Computed values

We ran WC on NbWCoCu [Pmm2] and found that its density of states within about 0.2 eV of the Fermi level is 0.741 states/eV per atom and its mean Fermi velocity is 3.433 10⁵ m/s.
When ordered Hg₀.₆Zn₀.₄S [R3m, #160] (+1% biaxial strain in the (11-20) plane) is calculated with optPBE-vdW, the energy relative to the unstrained cell is 1.223 meV/atom and the mean in-plane stress, positive in tension is 0.887 GPa.
When Cd4SnSiO8 [P2/m] (at 3 GPa) is calculated with optB88-vdW, the theoretical band gap is 0.56 eV.
When FePtO₄ [Imm2, #44] is calculated with DFT-r2SCAN, the density of states within about 0.4 eV of the Fermi level is 0.210 states/eV per atom and the largest spin moment on one atom is 1.543 μB.
We ran DFT-HSE06 on Ti₂NbMoSe₈ [Cm, #8] and found that its net moment is 0.09 μB/atom.
When Sc₂InS [R3̄m, #166] is calculated with DFT-PBEsol, the energy of formation is -1.26 eV/atom.
When Li₂NiO₂ [P3̄m1, #164] (spins up-up-down) is calculated with PBEsol+U, the theoretical band gap is 3.40 eV.
When Al3Si5N9O [Pbcm] is calculated with DFT-r2SCAN (remark: without LO-TO splitting), the top optical phonon is 1279 cm-1.